Calculations on MnPd₃Au₁₂ (P4/mmm, No. 123) with r²SCAN yield a ΔEf of -0.12 eV per atom.
With r²SCAN, we obtain for HfZrAu₂Ga₂ (P6̄m2, No. 187) a hafnium 5d occupation number per atom of 3.0, a band center ε_5d − EF of occupied Hf states of -2.95 eV, a zirconium 4d occupation number per atom of 3.1, a band center ε_4d − EF of occupied Zr states of -2.44 eV, a gold 5d occupation number per atom of 9.4 and a band center ε_5d − EF of occupied Au states of -5.83 eV.
Calculations on Rb2PdPoO6 (P-3m1) with r²SCAN yield an electric field gradient (EFG) Vzz at rubidium nuclei of 2.56 ×10²¹ V/m², an asymmetry parameter η of the Rb EFG tensor of 0.00, a modulus of the rubidium nuclear quadrupole coupling e²Qq/h of 8.27 MHz, a highest ν_NQR(Rb) of 4.14 MHz, an electric field gradient (EFG) Vzz at polonium nuclei of -13.6 ×10²¹ V/m² and an asymmetry parameter η of the Po EFG tensor of 0.00.
Calculations on Pd2PTe2 (P63/mmc) with r2SCAN+rVV10 yield an energy width ΔE of the hyperbolic window of 0.00 eV and an average interband dielectric loss factor ε″ over the 800–2500 nm band of 61.